Simulation summary

* AsCoV (Pnma), (001)-oriented surface, 10.3 Å thick film: PBEsol mean NN distance 2.342 angstrom, z$_{max}$ − z$_{min}$ of the slab's atomic positions 9.100 angstrom, shortest nearest-neighbor distance 2.243 angstrom
* HfN$_2$Nb (P$\bar{6}$m2), C dopant on a N site (next to 3 Hf and 3 Nb), 1 of 24 replaced: PET-MAD-S 1.6 (machine-learned potential) energy of substitution 1.47 eV
* NbPd$_4$ (I4/m), (100)-oriented surface, 12.5 Å thick film: PBEsol E$_{vac}$ − E$_F$ 4.55 eV
* V2Ti2O7 (C2/m), (010) surface, 8.6 Å film: HSE06 (remark: doubtful: it includes the strain energy of another functional's geometry) specific surface energy 1.14 J/m^2
* CuGaMg$_2$S$_4$ (I$\bar{4}$2m), P dopant on a S site, 1 of 16 replaced: HSE06 energy of substitution 2.59 eV
* In6NPAs4 (C2), neutral P-on-As antisite (site 2 of 4), 36-atom cell, from the pure elements: r²SCAN+D4 energy of formation 0.04 eV
* Au$_2$HfPd (Pmmn), (001)-oriented surface, 5.0 Å thick film: LDA E$_{vac}$ − E$_F$ 5.02 eV
* Ag2GaAl6 (C2/m), neutral Ga-on-Al antisite (next to 4 Ag, 7 Al and 1 Ga), 27-atom cell: LDA N(E) within ~0.4 eV of E$_F$ 0.403 states/eV per atom
* AgGdSi (P$\bar{6}$2m): PBEsol magnetization M 2.34 μ_B/atom
* Co$_3$Sn$_2$ (C2/m): PBEsol (remark: doubtful: it relaxed to a cell whose proportions differ from the given one's by over 8%) N(E) within ~0.4 eV of E$_F$ 1.292 states/eV per atom, spin polarization near the Fermi level -34.83 %, highest spin moment of any atom 0.455 μ_B
* Cs$_2$H$_6$MnNa (P$\bar{3}$m1), (11$\bar{2}$0)-oriented surface, 6.2 Å thick film: MS0 calculated band gap 1.07 eV
* Pt$_2$S$_2$Se$_4$Ta (P3m1), neutral Ta-on-Pt antisite defect (next to 3 S and 3 Se), supercell size: 36 atoms: vdW-DF-cx N(E) within ~0.4 eV of E$_F$ 0.378 states/eV per atom
* AgCs$_2$I$_6$La, (10$\bar{1}$0)-oriented film, thickness of about 7 Å, with substitution of the outermost I by Br: PBEsol ionization potential (IP) 5.15 eV
* AuRuTa (I4mm), (100)-oriented surface, 13.2 Å thick film: MGGAC E$_{vac}$ − E$_F$ 4.08 eV
* ordered Ba$_{0.5}$Sr$_{0.5}$Ge (Pmc2$_1$): PBEsol θ$_D$ from the mean sound velocity 240.2 K
* CdHgNa$_4$Se$_8$Sn$_2$ (P$\bar{4}$2m): r²SCAN+rVV10 (remark: doubtful: it includes the strain energy of another functional's geometry) ΔE$_f$ -0.81 eV/atom
* YZnGa5 (P4/mmm), neutral Zn vacancy, 28-atom cell: r²SCAN mean outward displacement of first-shell atoms from the defect site -0.209 angstrom, largest host-atom relaxation distance 0.213 angstrom
* Cu$_2$MoTi$_3$ (P4/mmm): PBEsol N(E) within ~0.2 eV of E$_F$ 1.181 states/eV per atom
* Ba$_5$MgSr$_4$ (P4/mmm), (101)-oriented surface, 8.6 Å thick film: HSE06 N(E) within ~0.2 eV of E$_F$ 1.178 states/eV per atom
* Fe15Pd (Pm-3m), neutral Fe vacancy (site 1 of 4), 32-atom cell: PBEsol+DMFT largest paramagnetic-state d-shell local moment at long times 2.167 μ_B, largest equal-time local magnetic moment of any d shell 2.579 μ_B
* BeCu$_2$I$_4$ (I$\bar{4}$2m): SG4 electron effective mass 0.23 m0
* In2AlN3 (Cm), neutral In vacancy (site 3 of 4), 36-atom cell, from the pure elements: PBEsol energy of formation 6.22 eV
* CNTi$_2$W$_2$ (I$\bar{4}$m2), (100)-oriented surface, 8.4 Å thick film: r²SCAN mean NN distance 2.046 angstrom, z$_{max}$ − z$_{min}$ of the slab's atomic positions 6.810 angstrom, shortest nearest-neighbor distance 1.967 angstrom
* AlIr$_4$ (I4/m), (001)-oriented surface, 9.6 Å thick film: r²SCAN calculated band gap 0.00 eV